Computed values

Calculations on Sn3Sr [Pm-3m] with SCAN (remark: doubtful) yield a density of states within about 0.4 eV of the Fermi energy of 0.466 states/eV per atom.
With GGA-PBEsol, we obtain for a (100)-oriented surface of Bi3K5Sr2 [I4/mmm] (8.6 Å thick layer) a work function φ of 2.54 eV.
Calculations on a (110)-oriented surface of gold [Im-3m] (6.9 Å thick layer) with WC yield a density of states within about 0.2 eV of the Fermi energy of 0.300 states/eV per atom.
Calculations on Al3As2Ga2InP4 [Cm] with r²SCAN yield a volume of 22.0 Å^3/atom.